MgZnHg6SeSTe6 (space group No. 160), biaxial ε_∥ = +0.75%, (0001) plane by PET-OMat-S+D3(BJ) (machine-learned potential) → average volume per atom 32 Å3/atom
CsPbBr2Cl (space group No. 123), biaxial ε_∥ = +0.8%, (100) plane by PBEsol → CBM effective mass 0.20 m0
Ga2BSbAs2 (space group No. 156) by PET-OMAD-S (machine-learned potential) → B_0 74 GPa
TaNbGa6 (space group No. 123), biaxial ε_∥ = +3%, (001) plane by PET-OMat-S (machine-learned potential) → E_strained − E_unstrained 24.52 meV atom⁻¹, ⟨σ_∥⟩ (tension positive) 7.561 GPa